First-principles data

We ran HSE06 on the (11-20) surface of Sc2SbS in R-3m (9.5 Å film) and found that its work function is 3.61 eV.